Formula, Space group, Theory, Remark, Energy of mixing from Sr2MoO4 and Sr2WO4 in the I4/mmm structure [meV/atom]
orthorhombic WMoSr4O8, Cmmm, AM05, doubtful: the cell and its end members may not have kept one structure, -8.130